Crystal & Space group & System & Method & Result \\
\hline
tetragonal Mn$_{6}$RuPtN$_{2}$ & P4/mmm, tetragonal & (110) biaxial strain, ε = +1% & SevenNet-0 (machine-learned potential) & average volume per atom 12 A^3/atom \\
cubic PdLi$_{3}$ & Pm-3m, cubic & - & WC & density of electronic states g(E) within roughly 0.2 eV on either side of the Fermi level 0.325 states/eV per atom \\
hexagonal LiCuSb & P6$_{3}$mc, hexagonal & - & PET-OMAD-S (machine-learned potential) & single-crystal elastic constant C44 18.44 GPa \\
Al2InGa3Sb6 & P31m & -2.4% biaxial strain in the (0001) plane & GGA-PBEsol & average volume per atom 29 A^3/atom \\